Computed values

## Ba2Ir3O9 (space group I23), iron incorporated on the iridium sublattice (Fe(Ir)), 1 in every 6 substituted
GGA-PBEsol results
remark: doubtful
substitution energy: -1.26 eV

## Mg3Cd3Se5Te (space group P3m1), phosphorus incorporated on the selenium sublattice (P(Se)) (site 5 of 5), 1 in every 20 substituted
MS0 results
remark: doubtful: it includes the strain energy of another functional's geometry
substitution energy: 2.83 eV

## Al7PAs6 (space group Cm), antimony incorporated on the phosphorus sublattice (Sb(P)), 1 in every 5 substituted
HSE results
substitution energy: 1.10 eV

## HfTe3 (space group P2_1/m), tantalum incorporated on the hafnium sublattice (Ta(Hf)), 1 in every 8 substituted
vdW-DF3-opt1 results
remark: doubtful: it includes the strain energy of another functional's geometry
substitution energy: 1.44 eV

## Al2CO (space group I-42d), fluorine incorporated on the oxygen sublattice (F(O)), 1 in every 8 substituted
LDA results
remark: doubtful: it includes the strain energy of another functional's geometry
substitution energy: 2.49 eV

## Ru2B3 (space group P6_3/mmc), tantalum incorporated on the ruthenium sublattice (Ta(Ru)), 1 in every 16 substituted
AM05 results
remark: doubtful: it includes the strain energy of another functional's geometry
substitution energy: 0.37 eV

## Sc4SbS3 (space group P63/mmc), As substituting for Sb, 1 in 6
r²SCAN results
substitution energy: -0.93 eV

## CuBC4N4 (space group P-43m), Ta substituting for Cu, 1 in 4
MACE-MPA-0 (machine-learned potential) results
substitution energy: -1.30 eV

## Cd5ZnSe3Te3 (space group P3m1), phosphorus incorporated on the tellurium sublattice (P(Te)) (site 2 of 3), 1 in every 9 substituted
HSE results
remark: doubtful: it includes the strain energy of another functional's geometry
substitution energy: 2.10 eV

## CaPtPdGa2 (space group I-4m2), tin incorporated on the gallium sublattice (Sn(Ga)), 1 in every 10 substituted
WC results
remark: doubtful: it includes the strain energy of another functional's geometry
substitution energy: 0.49 eV

## Ga2SSe2 (space group Imm2), tellurium incorporated on the selenium sublattice (Te(Se)), 1 in every 18 substituted
LDA results
remark: doubtful: it includes the strain energy of another functional's geometry
substitution energy: 0.61 eV

## Ta2Mo3 (space group I4/mmm), vanadium incorporated on the molybdenum sublattice (14-fold site), 1 in every 15 substituted
AM05 results
remark: doubtful: it includes the strain energy of another functional's geometry
substitution energy: 0.21 eV